Calculated properties

| formula | symmetry | case | functional | remark | result |
|---|---|---|---|---|---|
| rock-salt CdS | Fm-3m | -0.5% biaxial strain in the (110) plane | rVV10 | - | lowest Γ-point phonon frequency excluding acoustic modes (imaginary reported as negative) 122.8 cm-1 |
| Ca1 Rh1 Zn5 | P4/mmm | - | HSE06 | - | lowest Γ-point phonon frequency excluding acoustic modes (imaginary reported as negative) -35.21 cm-1 |
| Ti3Cu4 | I4/mmm | - | PBEsol | - | lowest Γ-point phonon frequency excluding acoustic modes (imaginary reported as negative) 116.0 cm-1 |
| Ga2 S3 Te1 Tl2 | P3m1 | - | r2SCAN+D3(BJ) | - | lowest Γ-point phonon frequency excluding acoustic modes (imaginary reported as negative) 17.13 cm-1 |
| CdI2-type NiO$_2$ | - | ε_[1$\bar{1}$00] = +0.75%, uniaxial | r2SCAN+D3(BJ) | - | lowest Γ-point phonon frequency excluding acoustic modes (imaginary reported as negative) 527.0 cm-1; directionally averaged lattice thermal conductivity κ$_L$ at room temperature 246.4 W/m·K; in-plane (⊥ c) lattice thermal conductivity at room temperature 367.5 W/m·K; lattice contribution to the c-axis thermal conductivity at room temperature 4.251 W/m·K; average κ$_L$ at room temperature (isotopically pure) 298.3 W/m·K |
| ThTlInF6 | P-6 | +3% biaxial strain in the (0001) plane, other dimensions held | PET-OMat-S (machine-learned potential) | - | lowest Γ-point phonon frequency excluding acoustic modes (imaginary reported as negative) -38.64 cm-1 |
| L10 AuCu | - | ε_[001] = -2.4%, uniaxial | LDA | - | lowest Γ-point phonon frequency excluding acoustic modes (imaginary reported as negative) 159.7 cm-1 |
| Br1 O1 Sr1 | C2/m | 6 GPa | LDA | - | lowest Γ-point phonon frequency excluding acoustic modes (imaginary reported as negative) 92.81 cm-1 |
| Cr1 F6 Rb1 | R$\bar{3}$ | - | HSE06 | doubtful | lowest Γ-point phonon frequency excluding acoustic modes (imaginary reported as negative) -181.4 cm-1 |
| MgGeAs2 | I-42d | at 4.5 GPa | Hartree-Fock | - | lowest Γ-point phonon frequency excluding acoustic modes (imaginary reported as negative) 98.80 cm-1 |
| CaCo2Ge2 | I4/mmm | - | r2SCAN | - | lowest Γ-point phonon frequency excluding acoustic modes (imaginary reported as negative) 152.9 cm-1 |
| Ge2Sn3 | R3m | +1.5% biaxial strain in the (0001) plane | r2SCAN | - | lowest Γ-point phonon frequency excluding acoustic modes (imaginary reported as negative) 31.31 cm-1 |
| K1 Mg1 Sb1 | P4/nmm | - | r2SCAN | - | lowest Γ-point phonon frequency excluding acoustic modes (imaginary reported as negative) 79.40 cm-1; directionally averaged lattice thermal conductivity κ$_L$ at room temperature 3.784 W/m·K; in-plane (⊥ c) lattice thermal conductivity at room temperature 4.899 W/m·K; lattice contribution to the c-axis thermal conductivity at room temperature 1.556 W/m·K; average κ$_L$ at room temperature (isotopically pure) 3.853 W/m·K |
| Sc2YN3 | Immm | - | LDA | - | lowest Γ-point phonon frequency excluding acoustic modes (imaginary reported as negative) 150.2 cm-1 |
| MoSi2-type Ti2Pd | I4/mmm | - | LDA | - | lowest Γ-point phonon frequency excluding acoustic modes (imaginary reported as negative) 160.2 cm-1 |
| Ge2 Ni1 Pt1 Si2 | R$\bar{3}$m | ε_[0001] = +1.2%, uniaxial | MACE-MPA-0 (machine-learned potential) | - | lowest Γ-point phonon frequency excluding acoustic modes (imaginary reported as negative) 32.52 cm-1 |
| Hg1 Mg1 Te4 Zn2 | P3m1 | under biaxial strain of -1% in the (0001) plane | HSE06 | - | lowest Γ-point phonon frequency excluding acoustic modes (imaginary reported as negative) 25.54 cm-1 |
| β-cristobalite AlPO4 | F-43m | - | r2SCAN | - | lowest Γ-point phonon frequency excluding acoustic modes (imaginary reported as negative) -85.30 cm-1 |
| stannite-type Cu$_2$ZnGeSe$_4$ | - | under biaxial strain of +2% in the (001) plane | r2SCAN | - | lowest Γ-point phonon frequency excluding acoustic modes (imaginary reported as negative) 62.95 cm-1 |
| GaSb3Se4Te2 | R3m | +1.6% biaxial strain in the (0001) plane, other dimensions held | r2SCAN+rVV10 | - | lowest Γ-point phonon frequency excluding acoustic modes (imaginary reported as negative) -31.81 cm-1 |
| RuRh2Pt | I-4m2 | - | PBEsol | - | lowest Γ-point phonon frequency excluding acoustic modes (imaginary reported as negative) 165.8 cm-1 |
| H1 In1 Se1 | P$\bar{1}$ | - | rVV10 | - | lowest Γ-point phonon frequency excluding acoustic modes (imaginary reported as negative) -61.88 cm-1 |
| Ga2 Si1 Te1 | I$\bar{4}$2d | [001] axis strained by +2%, remaining dimensions unchanged | r2SCAN | - | lowest Γ-point phonon frequency excluding acoustic modes (imaginary reported as negative) 66.49 cm-1 |
| Pb5 Sr1 Te6 | C2/m | - | HSE06 | - | lowest Γ-point phonon frequency excluding acoustic modes (imaginary reported as negative) 25.74 cm-1 |
| La1 Te2 | C2/m | [100] axis strained by +1.5%, remaining dimensions unchanged | PBEsol | - | lowest Γ-point phonon frequency excluding acoustic modes (imaginary reported as negative) 39.67 cm-1 |
| La1 O3 Sc1 | R$\bar{3}$ | - | PBEsol | - | lowest Γ-point phonon frequency excluding acoustic modes (imaginary reported as negative) 127.8 cm-1 |
| Be1 Hg3 S4 | P$\bar{4}$3m | - | HSE06 | - | lowest Γ-point phonon frequency excluding acoustic modes (imaginary reported as negative) 30.19 cm-1 |
| Ca1 K1 P1 | P$\bar{6}$2m | - | PBEsol | - | lowest Γ-point phonon frequency excluding acoustic modes (imaginary reported as negative) -94.85 cm-1 |
| C1 Ga2 Mn2 Y1 | P4/mmm | ε_[100] = -2%, uniaxial | HSE06 | - | lowest Γ-point phonon frequency excluding acoustic modes (imaginary reported as negative) 136.6 cm-1 |
| ordered PtS$_{0.5}$Se$_{0.5}$ | P$\bar{4}$m2 | ε_[110] = -3%, uniaxial | r2SCAN | - | lowest Γ-point phonon frequency excluding acoustic modes (imaginary reported as negative) 97.74 cm-1 |
| Al1 Mo1 Ni2 | P4/mmm | shear strain of +3% between the [110] and [001] directions | PET-OMat-S (machine-learned potential) | - | lowest Γ-point phonon frequency excluding acoustic modes (imaginary reported as negative) 151.6 cm-1 |
| Al4 W3 | I4/mmm | same cell size and shape as W$_3$Si$_4$ | r2SCAN | - | lowest Γ-point phonon frequency excluding acoustic modes (imaginary reported as negative) 92.13 cm-1 |